DFT results

Compound, System, Functional, Remark, Work function (11.2 per nm²) [eV], Mean Bader charge per adsorbate (11.2 per nm²) [e], Work function (12.2 per nm²) [eV], Mean Bader charge per adsorbate (12.2 per nm²) [e], Work function (14.1 per nm²) [eV], Mean Bader charge per adsorbate (14.1 per nm²) [e]
CH3O* adlayer on hexagonal MoSi2(10-11) (Si termination), 1.07 nm² cell, rev-vdW-DF2, "the surface itself rearranges; may be far too high, as forms that rebuild the surface were set aside", 2.29, -0.84, 2.22, -0.85, 2.09, -0.84